We ran HSE06 on r2SCAN+rVV10 geometries on a vacuum-separated Hf₀.₅Zr₀.₅O₂ (101) slab containing 8 cation planes and constructed from the non-centrosymmetric orthorhombic structure (space group Pca2_1) (polar axis c, Hf and Zr in alternate planes, with 1 × (O²⁻ added on the positive face and O²⁻ taken off on the negative face) per 37 Å² cell) (remark: not checked against measurements; includes the effect of the field from its faces' net charge; it may have no barrier to the lower form; only metastable) and found that its excess energy per surface area (mean of both faces, relative to the crystal) is 1.987 J/m², its energy relative to the bulk monoclinic (P21/c) phase is 636.9 meV per cation and its energy change from the bare film (per pair of charges put on the faces, negative if favorable) is 0.877 eV. When a free-standing (111) film of 3 cation layers cut from polar orthorhombic (Pca21) HfO2 (polar axis c, in-plane lattice relaxed, with areas as cut, bare) is calculated with HSE06 on r2SCAN+rVV10 geometries (remark: not checked against measurements; includes the effect of the field from its faces' net charge), the excess energy per surface area (mean of both faces, relative to the crystal) is 1.221 J/m² and the energy relative to the bulk monoclinic (P21/c) phase is 642.9 meV per cation. We ran r2SCAN+rVV10 on an unsupported c-ZrO₂(111) film (P4̄3m, 5 cation layers) (at -6% biaxial strain, bare, held to its symmetry) (remark: not checked against measurements; includes the effect of the field from its faces' net charge; keeps its phase only while its symmetry is held) and found that its excess energy per surface area (mean of both faces, relative to the equally strained crystal) is 0.919 J/m², its energy relative to the bulk monoclinic (P21/c) phase without strain is 498.5 meV per cation and its energy above the lowest structure found for this film is 98 meV per cation.